* MgHgCd2S4 in I-42m, Li dopant on a Hg site: r2SCAN+rVV10 with HSE06 band edges (remark: further charges may be stable) charge-state transition level (0/−) referenced to the VBM 0.30 eV, charge-state transition level (0/−) under the CBM 1.92 eV